Computed values

## hydroxylated monoclinic HfO2(-111), with 2.3 terminal OH and 2.3 bridging OH per nm², Hf atom (in Br3Hf; bonded to 3 Br, and to 3 O of the surface) of reacted HfBr4 (split into Br3Hf (on Hf and O) and Br (on Hf)), coverage 0.76 per nm²
r²SCAN on r²SCAN+rVV10 geometries results
remark: other products may be lower
ground-state QTAIM charge of Hf: 2.44 e
Bader charge on core-ionised Hf, counting the hole's positive charge: 2.43 e
Bader electrons gained by the adsorbate upon core-hole creation (overestimates the charge transfer): 0.42